Simulation summary

FeTiO3 (Cc) by HSE06 -> max. abs. magnetic moment per Fe atom (within atomic spheres) 3.41 Bohr magnetons [measured: FeTiO3 (R-3): ordered moment 4 μB (for Fe, approximate, neutron diffraction)]
Y$_2$ScP$_2$ (P4/mbm) by r2SCAN -> optical absorption per unit volume of a small spherical particle in water between 400 and 700 nm 12 μm²/μm³, optical absorption per unit volume of a small spherical particle in water between 700 and 1350 nm 6.9 μm²/μm³